| compound | case | functional | remark | charge state stable throughout the bandgap of 4H-SiC [e] |
|---|---|---|---|---|
| O vacancy with added 2 F near the interface of SiO2 on the polar faces of 4H-SiC | depth 2.6 Å from interface 1 into amorphous SiO2, 4H-SiC Si face (0001) | HISS | one site in one model; shallow levels aren't counted | 0.00 |